First-principles data

Cu (Fm-3m), randomly placed Pt atoms on Cu sites, 12.0 per 100 lattice sites
functional: GGA-PBEsol
typical d_NN(Pt–Pt): 2.68 Å
typical interatomic distance from platinum to the closest copper atom: 2.54 Å
typical d_NN(Cu–Cu): 2.50 Å